| formula | symmetry | theory | result |
|---|---|---|---|
| Y3MgIr3Zn2 | Amm2 | r2SCAN meta-GGA | principal EFG component V_zz at the Mg site -0.90 ×10²¹ V/m²; asymmetry parameter of the electric field gradient at Mg 0.33; magnitude of the Mg quadrupole coupling constant 4.35 MHz; highest-frequency Mg NQR line 1.28 MHz; principal EFG component V_zz at the Zn site 2.21 ×10²¹ V/m²; asymmetry parameter of the electric field gradient at Zn 0.88 |
| LaAuSb2 | No. 139 | r²SCAN+rVV10 | principal EFG component V_zz at the La site 1.40 ×10²¹ V/m²; asymmetry parameter of the electric field gradient at La 0.00; magnitude of the La quadrupole coupling constant 6.99 MHz; highest-frequency La NQR line 1.50 MHz |
| RbUOCl4 | No. 12 | r²SCAN+rVV10 | principal EFG component V_zz at the Rb site 1.33 ×10²¹ V/m²; asymmetry parameter of the electric field gradient at Rb 0.90; magnitude of the Rb quadrupole coupling constant 4.29 MHz; highest-frequency Rb NQR line 2.41 MHz; principal EFG component V_zz at the O site 2.72 ×10²¹ V/m²; asymmetry parameter of the electric field gradient at O 0.18 |
| NaH2AsO4·H2O | No. 19 | r2SCAN meta-GGA | principal EFG component V_zz at the Na site 1.00 ×10²¹ V/m²; asymmetry parameter of the electric field gradient at Na 0.32; magnitude of the Na quadrupole coupling constant 2.51 MHz; highest-frequency Na NQR line 1.27 MHz; principal EFG component V_zz at the As site -10.1 ×10²¹ V/m²; asymmetry parameter of the electric field gradient at As 0.76 |
| Ca3P | No. 62 | r²SCAN+rVV10 | principal EFG component V_zz at the P site -2.57 ×10²¹ V/m²; asymmetry parameter of the electric field gradient at P 0.43 |
| wolframite-type magnesium molybdate | - | r2SCAN meta-GGA | principal EFG component V_zz at the Mg site 0.55 ×10²¹ V/m²; asymmetry parameter of the electric field gradient at Mg 0.44; magnitude of the Mg quadrupole coupling constant 2.65 MHz; highest-frequency Mg NQR line 0.767 MHz; principal EFG component V_zz at the Mo site -10.3 ×10²¹ V/m²; asymmetry parameter of the electric field gradient at Mo 0.99 |
| V2Pt9Ga | P4/mmm | r2SCAN meta-GGA | principal EFG component V_zz at the V site -2.93 ×10²¹ V/m²; asymmetry parameter of the electric field gradient at V 0.00; magnitude of the V quadrupole coupling constant 3.68 MHz; highest-frequency V NQR line 0.788 MHz; principal EFG component V_zz at the Ga site 0.55 ×10²¹ V/m²; asymmetry parameter of the electric field gradient at Ga 0.00 |
| Sc10B2Cl15 | No. 2 | r2SCAN meta-GGA | principal EFG component V_zz at the B site 0.09 ×10²¹ V/m²; asymmetry parameter of the electric field gradient at B 0.30; magnitude of the B quadrupole coupling constant 0.091 MHz; highest-frequency B NQR line 0.046 MHz |
| BaGa2GeS6 (BGGS) | No. 1 | r2SCAN meta-GGA | principal EFG component V_zz at the Ba site 1.24 ×10²¹ V/m²; asymmetry parameter of the electric field gradient at Ba 0.67; magnitude of the Ba quadrupole coupling constant 7.07 MHz; highest-frequency Ba NQR line 3.79 MHz; principal EFG component V_zz at the Ge site 1.56 ×10²¹ V/m²; asymmetry parameter of the electric field gradient at Ge 0.43 |
| NiPd2Pt | No. 99 | r2SCAN meta-GGA | principal EFG component V_zz at the Ni site 1.95 ×10²¹ V/m²; asymmetry parameter of the electric field gradient at Ni 0.00; magnitude of the Ni quadrupole coupling constant 7.66 MHz; highest-frequency Ni NQR line 3.83 MHz |
| TiNi15Si4 | No. 123 | r2SCAN meta-GGA | principal EFG component V_zz at the Ti site 1.01 ×10²¹ V/m²; asymmetry parameter of the electric field gradient at Ti 0.00; magnitude of the Ti quadrupole coupling constant 6.02 MHz; highest-frequency Ti NQR line 1.29 MHz |
| CaBe2Ge2-type LaNi2As2 | - | r2SCAN meta-GGA | principal EFG component V_zz at the La site 0.09 ×10²¹ V/m²; asymmetry parameter of the electric field gradient at La 0.00; magnitude of the La quadrupole coupling constant 0.431 MHz; highest-frequency La NQR line 0.092 MHz |
| Fe2Sn(PO4)3 | No. 167 | r²SCAN+U | principal EFG component V_zz at the Fe site 1.27 ×10²¹ V/m²; asymmetry parameter of the electric field gradient at Fe 0.00; principal EFG component V_zz at the Sn site -8.57 ×10²¹ V/m²; asymmetry parameter of the electric field gradient at Sn 0.00; principal EFG component V_zz at the P site 1.58 ×10²¹ V/m²; asymmetry parameter of the electric field gradient at P 0.70 |
| LuNiZn4 | P-6m2 | r2SCAN meta-GGA | principal EFG component V_zz at the Lu site 11.9 ×10²¹ V/m²; asymmetry parameter of the electric field gradient at Lu 0.00; magnitude of the Lu quadrupole coupling constant 1008 MHz; highest-frequency Lu NQR line 216 MHz; principal EFG component V_zz at the Ni site -1.27 ×10²¹ V/m²; asymmetry parameter of the electric field gradient at Ni 0.00 |
| Rb4Cd3SnBr12 | No. 229 | r²SCAN+rVV10 | principal EFG component V_zz at the Sn site 0.00 ×10²¹ V/m² |
| SrSb2Se4 | No. 63 | r²SCAN+rVV10 | principal EFG component V_zz at the Sr site 4.94 ×10²¹ V/m²; asymmetry parameter of the electric field gradient at Sr 0.23; magnitude of the Sr quadrupole coupling constant 36.4 MHz; highest-frequency Sr NQR line 6.05 MHz; principal EFG component V_zz at the Sb site -4.44 ×10²¹ V/m²; asymmetry parameter of the electric field gradient at Sb 0.14 |
| RbPb2LaCl8 | No. 47 | r²SCAN+rVV10 | principal EFG component V_zz at the Rb site 1.53 ×10²¹ V/m²; asymmetry parameter of the electric field gradient at Rb 0.02; magnitude of the Rb quadrupole coupling constant 4.94 MHz; highest-frequency Rb NQR line 2.47 MHz; principal EFG component V_zz at the Pb site -8.92 ×10²¹ V/m²; asymmetry parameter of the electric field gradient at Pb 0.78 |
| RbNa2LaCl6 | No. 146 | r²SCAN+rVV10 | principal EFG component V_zz at the Rb site 2.95 ×10²¹ V/m²; asymmetry parameter of the electric field gradient at Rb 0.00; magnitude of the Rb quadrupole coupling constant 9.53 MHz; highest-frequency Rb NQR line 4.76 MHz; principal EFG component V_zz at the La site 2.61 ×10²¹ V/m²; asymmetry parameter of the electric field gradient at La 0.00 |
| Ni2MnIrO8 | No. 65 | r²SCAN+U | principal EFG component V_zz at the Ni site 2.93 ×10²¹ V/m²; asymmetry parameter of the electric field gradient at Ni 0.14; magnitude of the Ni quadrupole coupling constant 11.5 MHz; highest-frequency Ni NQR line 5.76 MHz; principal EFG component V_zz at the Mn site -7.06 ×10²¹ V/m²; asymmetry parameter of the electric field gradient at Mn 0.89 |
| YNi4CuSn2 | No. 166 | r2SCAN meta-GGA | principal EFG component V_zz at the Sn site 9.82 ×10²¹ V/m²; asymmetry parameter of the electric field gradient at Sn 0.00 |
| NbAuIn2 | No. 123 | r2SCAN meta-GGA | principal EFG component V_zz at the Nb site -0.54 ×10²¹ V/m²; asymmetry parameter of the electric field gradient at Nb 0.00; magnitude of the Nb quadrupole coupling constant 4.14 MHz; highest-frequency Nb NQR line 0.690 MHz; principal EFG component V_zz at the In site 15.6 ×10²¹ V/m²; asymmetry parameter of the electric field gradient at In 0.09 |
| Zn2SnTe4 | No. 111 | r²SCAN+rVV10 | principal EFG component V_zz at the Te site 42.0 ×10²¹ V/m²; asymmetry parameter of the electric field gradient at Te 0.58 |
| Zr2VAlN | No. 123 | r2SCAN meta-GGA | principal EFG component V_zz at the N site -3.15 ×10²¹ V/m²; asymmetry parameter of the electric field gradient at N 0.00; magnitude of the N quadrupole coupling constant 1.56 MHz; highest-frequency N NQR line 1.17 MHz |
| CuAlAsO | No. 129 | r2SCAN meta-GGA | principal EFG component V_zz at the Cu site 0.96 ×10²¹ V/m²; asymmetry parameter of the electric field gradient at Cu 0.00; magnitude of the Cu quadrupole coupling constant 5.11 MHz; highest-frequency Cu NQR line 2.56 MHz; principal EFG component V_zz at the Al site 2.29 ×10²¹ V/m²; asymmetry parameter of the electric field gradient at Al 0.00 |